hybrid DFT (HSE06) run on 6H-perovskite Ba3MgRu2O9(10-10) slab, terminated by Ba2O2 (out of Ba2Ru2O2), with 2 O, 2 Ru (out of Ba2Ru2O2) and 4 O beneath, from the bulk band edges finished: electron affinity (EA) = 1.67 eV
r2SCAN+U run on Fe(TeO3)F(011) slab [P21/c, No. 14], F-terminated, with F and TeO beneath, from the bulk band edges finished: electron affinity (EA) = 5.44 eV
hybrid DFT (HSE06) run on SbSe2(11-2) slab [C2/m, No. 12], SbSe2-terminated, with SbSe2 beneath, from the bulk band edges finished: electron affinity (EA) = 4.27 eV
hybrid DFT (HSE06) run on RbSm(CO3)2(110) slab [C2/c, No. 15], O-terminated, with Rb beneath, from the bulk band edges (remark: 4f levels left out) finished: electron affinity (EA) = 1.54 eV
DFT (r2SCAN) run on CsPb(CO3)F (cesium lead carbonate fluoride) [P-6m2, No. 187], (0001) surface, CsF-terminated, with PbCO3 beneath, from the bulk band edges finished: electron affinity (EA) = -0.49 eV
DFT (r2SCAN) run on Cd2OS(110) slab [I-42d, No. 122], Cd-terminated, with OS beneath, from the bulk band edges finished: electron affinity (EA) = 5.36 eV
hybrid DFT (HSE06) run on Bi2GeO5(110) slab [Cmc21, No. 36], O-terminated, with Bi and Ge beneath, from the bulk band edges finished: electron affinity (EA) = 2.63 eV
r2SCAN+U run on MnInO3 [P63cm], (21-30) surface, ending in half a plane of O over 0.5 Mn (out of MnInO), half a plane of O, Mn0.5InO2 (out of MnInO3) and MnInO3, from the bulk band edges finished: electron affinity (EA) = 4.40 eV
hybrid DFT (HSE06) run on rhombohedral K2LiAlF6(11-20) slab, terminated by 2 F, with K2LiAlF2 beneath, from the bulk band edges finished: electron affinity (EA) = 0.14 eV
hybrid DFT (HSE06) run on BaAg2O2(101) slab [I41/amd, No. 141], terminated by a half-occupied layer of Ag, with BaO beneath, from the bulk band edges finished: electron affinity (EA) = 1.41 eV
hybrid DFT (HSE06) run on SrLaBi2S6(010) slab [P21/c, No. 14], S-terminated, with S (out of BiS), Bi (out of BiS) and S beneath, from the bulk band edges finished: electron affinity (EA) = 3.85 eV
hybrid DFT (HSE06) run on CaTi2F10(100) slab [C2, No. 5], terminated by 2 F, with CaTi2F6 beneath, from the bulk band edges finished: electron affinity (EA) = 5.03 eV
DFT (r2SCAN) run on Bi2Te2O7(11-1) slab [C2/m, No. 12], BiO2-terminated, with Te beneath, from the bulk band edges finished: electron affinity (EA) = 2.49 eV
hybrid DFT (HSE06) run on tetragonal double perovskite Sr2CdWO6(001) slab, O-terminated, with 2 Sr beneath, from the bulk band edges finished: electron affinity (EA) = 0.59 eV
hybrid DFT (HSE06) run on Cu2InGaO4(10-10) slab [P-3m1, No. 164], CuO2-terminated, with InGa beneath, from the bulk band edges finished: electron affinity (EA) = 3.92 eV
hybrid DFT (HSE06) run on SrAl2Te2Se2(011) slab [Cccm, No. 66], TeSe-terminated, with SrAl2 beneath, from the bulk band edges finished: electron affinity (EA) = 3.27 eV